DFT results

cubic Cl1 Na1 (Fm-3m), cleavage fracture on (211) planes, cut between atomic planes 1.14 Å apart, with Na and Cl outermost on both sides; r2SCAN (remark: not checked against measurements; may depend on the slab's thickness); Griffith work of fracture after relaxation in a 1×1 in-plane cell (both fracture surfaces together): 1.084 J m-2
cubic Rh (Fm-3m), cleavage along a (111) plane doped with Ru at Rh sites, 4.0 Ru per nm² or 1 per 4 primitive cells of the plane, neutral cell, cut between atomic planes 2.19 Å apart; PBEsol on rescaled r²SCAN geometries (remark: not checked against measurements; may be of another magnetic state); ideal work of separation to form two relaxed surfaces: 5.07 J m-2
ZnTe (F-43m), cleavage on the (111) plane, cut between atomic planes 2.65 Å apart, with Zn outermost on one side and Te on the other; r2SCAN (remark: not checked against measurements; may depend on the slab's thickness); Griffith work of fracture after relaxation in a 1×1 in-plane cell (both fracture surfaces together): 1.798 J m-2; rigid W_sep (both faces together, unrelaxed): 1.966 J m-2; unrelaxed cleavage energy per broken bond: 1.99 eV